Computed values

At the hybrid DFT (HSE06) level, Ga7CuTe9 [P1, no. 1] (middle pair) shows a computed largest energy gap near the Fermi level of 1.070 eV and a computed energy separation between the highest filled and lowest empty states of 1.070 eV.
At the DFT (r2SCAN) level, the (010) CrRu2 surface [Pnma, no. 62] (6.0 Å film) (remark: doubtful) shows a net spin moment of 0.3 μB/atom.
According to DFT-PBEsol, the (010) SnGe5 surface [P2_1/m, no. 11] (8.2 Å film, hydrogen-capped) has a valence band maximum below the vacuum level of 4.4 eV.
According to PET-OMat-S (machine-learned potential), MnFe2Co [Pmm2, no. 25] has a formation energy of 0.0 eV per atom.
According to DFT-PBEsol, Pt4GaSn [P4/mmm] has a density of states N(E) averaged over approximately E_F ± 0.2 eV of 0.351 states/eV per atom, a G_H of 37.65 GPa, a VRH-averaged elastic modulus E of 105.6 GPa, a single-crystal elastic constant C11 of 214.7 GPa, a single-crystal elastic constant C12 of 195.7 GPa and a single-crystal elastic constant C13 of 157.9 GPa.
According to rMS-RPBEl, a Cl dopant on a C site in Hf3CSb [Cmcm, no. 63] (1 in 6) (remark: doubtful: it includes the strain energy of another functional's geometry) has a substitution energy of 2.2 eV.
According to hybrid DFT (HSE06), Pb4CdS5 [Immm, no. 71] (remark: doubtful: it includes the strain energy of another functional's geometry) has a formation energy of -0.6 eV per atom.
According to DFT-PBEsol, a Lu dopant on a Cd site in cadmium(II) oxide [Fm-3m, no. 225] (12.5% Lu) has a density of states N(E) averaged over approximately E_F ± 0.4 eV of 0.075 states/eV per atom.
According to DFT-PBEsol, neutral C at an interstitial site in ordered Hf0.75Ti0.25Ir3 [P4/mmm, no. 123] (32-atom cell, from the pure elements) has an E_form of 0.1 eV.
According to HISS+SOC, HfP2O6F2 [P-3m1, no. 164] has a computed minimum direct energy gap of 7.822 eV.
According to hybrid DFT (HSE06), UOS [P4/nmm] (remark: doubtful: it includes the strain energy of another functional's geometry) has a formation energy of -3.0 eV per atom.
At the PET-MAD-S 1.6 (machine-learned potential) level, BeZn4S5 [R3m, no. 160] shows a lowest zone-centre optic mode frequency (negative when imaginary) of 52.78 1/cm.